{"formula": "HfSrP2", "sg": "R3m", "xc": "DFT-PBEsol", "E_f [eV/atom]": -1.16}
{"formula": "Ag2LaSrGe2", "sg": "P-3m1", "xc": "DFT-PBEsol", "E_f [eV/atom]": -0.57}
{"formula": "Cd2MgS3", "sg": "Cmc2_1", "xc": "r2SCAN+D3(BJ)", "E_f [eV/atom]": -1.14}
{"formula": "Cu2PdY3Mg3", "sg": "P-62m", "xc": "vdW-DF2", "remark": "doubtful: it includes the strain energy of another functional's geometry", "E_f [eV/atom]": -0.43}
{"formula": "GaIn3Zn2Mg12", "sg": "P-6", "xc": "DFT-PBEsol", "E_f [eV/atom]": -0.10}
{"formula": "RuAsTe", "sg": "P2_1/c", "xc": "DFT-r2SCAN", "E_f [eV/atom]": -0.48}
{"formula": "Pd3Te3Se", "sg": "Cm", "xc": "HSE06+D3(BJ)", "remark": "doubtful: it includes the strain energy of another functional's geometry", "E_f [eV/atom]": -0.38}
{"formula": "BaZrIr", "sg": "P4/nmm", "xc": "r2SCAN+SOC", "E_f [eV/atom]": -0.56}
{"formula": "InAlPd6", "sg": "Fm-3m", "xc": "DFT-PBEsol", "E_f [eV/atom]": -0.52}
{"formula": "RhZr2Mg", "sg": "P4mm", "xc": "DFT-PBEsol", "E_f [eV/atom]": -0.39}
{"formula": "Pd8Ta", "sg": "I4/mmm", "xc": "DFT-PBEsol", "E_f [eV/atom]": -0.34}
{"formula": "ZnLi2Si", "sg": "F-43m", "xc": "PBEsol+D3(BJ)", "remark": "doubtful: it includes the strain energy of another functional's geometry", "E_f [eV/atom]": -0.33}